Q: What does r2SCAN with spin–orbit coupling give for mobile electrons in tricalcium tungstate [C2/m, #12]?
A: The thermopower at 900 K for a doping level of 1e+18 cm⁻³ is -763 uV/K, the thermopower at 900 K for a doping level of 1e+19 cm⁻³ is -565 uV/K, the thermopower at 900 K for a doping level of 1e+20 cm⁻³ is -367 uV/K and the thermopower at 900 K for a doping level of 1e+21 cm⁻³ is -176 uV/K.

Q: What does r2SCAN give for Hg-1223 [P4/mmm, #123] (evaluated at temperature T = 300 K)?
A: The lattice thermal conductivity is 3.7 W m⁻¹ K⁻¹, the phonon thermal conductivity of the isotopically pure crystal is 3.7 W m⁻¹ K⁻¹, the phonon thermal conductivity κph in grains of size 100 nm is 3.1 W m⁻¹ K⁻¹, the lattice thermal diffusivity is 1.6 mm²/s, the volumetric heat capacity at constant volume is 2.38 MJ/(m³ K) and the heat-capacity-weighted anharmonic phonon linewidth as a percentage of frequency is 3.2.

Q: What does r2SCAN+rVV10 give for Ba2SiTe2S2 [P21/m]?
A: The formation energy from the elements is -1.6 eV atom⁻¹.

Task: estimate the r2SCAN result for perovskite calcium tin oxide.
Answer: implicit (volume expansion) part of the temperature derivative of the energy gap at 300 K -0.29 meV/K, lattice expansion contribution to the zero-point renormalization of the band gap -85 meV and thermal expansion contribution to the band gap renormalization at 300 K (including zero-point expansion) -136 meV

Task: estimate the r2SCAN with spin–orbit coupling result for electrons in CuGa(SO4)2 [C2/m].
Answer: maximum power factor divided by relaxation time at 300 K 3.2 ×10¹⁰ W/(m K² s), maximum power factor divided by relaxation time at 600 K 8.9 ×10¹⁰ W/(m K² s) and maximum power factor divided by relaxation time at 900 K 16 ×10¹⁰ W/(m K² s)

Task: estimate the HSE06 with spin–orbit coupling result for mobile electrons in InAlN2 [Pmc21, #26].
Answer: thermopower at 600 K for a doping level of 1e+18 cm⁻³ -390 uV/K, thermopower at 600 K for a doping level of 1e+19 cm⁻³ -202 uV/K and thermopower at 600 K for a doping level of 1e+20 cm⁻³ -65 uV/K

Task: estimate the r2SCAN result for cubic cadmium peroxide [Pa-3, #205] (evaluated at temperature T = 300 K).
Answer: median free path of the heat carriers 49 nm, median vg of heat-carrying phonons 2.3 km/s and median phonon lifetime (heat-carrying modes) 24 ps

Q: What does r2SCAN give for MgZn2P2 [P-3m1, #164]?
A: The frequency of the highest phonon mode is 345 cm⁻¹, the frequency of the highest longitudinal optical (LO) mode at the Γ point is 345 cm⁻¹, the average phonon frequency is 193 cm⁻¹, the θD (from mean phonon frequency) is 371 K, the max. phononic bandgap width is 0 cm⁻¹ and the E_ZPE is 35.9 meV per atom.